ordered In0.25Ga0.25Al0.5Sb0.25As0.75 in Cm, #8
functional: AM05
remark: doubtful: the gap is so narrow that the bands may be inverted
mean electron mass: 0.04 electron masses